Computed values

compound, space group, theory, remark, result
SnON, C2/m, r2SCAN+rVV10, -, electron effective mass along [100] 0.66 mₑ; electron effective mass along the b axis 0.73 mₑ; effective electron mass along c* 1.1 mₑ
zirconyl sulfate, "C2/c, no. 15", r²SCAN, -, energy above hull (E_hull) 15 meV/atom; atomisation energy per atom 5.66 eV per atom; ρ 3.49 g/cm^3
C12H16CoN2O8, "Imm2, no. 44", r2SCAN+rVV10, -, ΔHf -0.53 eV per atom
TaMn4Zn, "F-43m, no. 216", r²SCAN, -, reflectance at 450 nm 58 %; reflectance at 550 nm 63 %; reflectance at 633 nm 65 %; reflectance at 650 nm 65 %
CdZn2(PO4)2, P-1, r²SCAN, -, effective electron mass at 17° to the a direction 0.39 mₑ; electron effective mass at 14° from the normal to the ac plane 0.45 mₑ; me* (14° from [001]) 0.52 mₑ
Cs2NaScSb2, Ibam, r2SCAN+rVV10, -, volume per atom 38.7 Å³/atom
Hf3Pd12Cu, "P4/mmm, no. 123", r²SCAN, -, volume per atom 15.4 Å³/atom
Ba2SrPd, "Immm, no. 71", r2SCAN+rVV10, -, L* 77; CIELAB red-green coordinate a* 0.00; CIELAB b* 5; chroma in the CIE L*a*b* colour space 5
Pr4SmN5, "I4, no. 79", r²SCAN, 4f levels left out, energy above hull (E_hull) 5 meV/atom; ρ 7.46 g/cm^3
Sc11Fe4, Fm-3m, r²SCAN, -, Sc 3d contribution to N(EF) in states per eV per Sc atom 0.51; Fe 3d contribution to N(EF) in states per eV per Fe atom 0.27
Sb2TeS2, "R3m, no. 160", r2SCAN+rVV10, -, B/G ratio 1.77; longitudinal speed of sound 3.45 km/s; vt 1.96 km/s; average elastic wave velocity vm 2.18 km/s; Debye temp. 216 K; theoretical minimum κL 0.46 W/m-K
chromium tantalate, "Cmmm, no. 65", r2SCAN+U, -, antiferromagnetic ordering temperature 26 K; molecular-field ordering temperature 42 K; Curie–Weiss temperature -2.6 K; magnon bandwidth W 13 meV; highest magnon speed 2.9 km/s; minimum magnon velocity v_min 1.6 km/s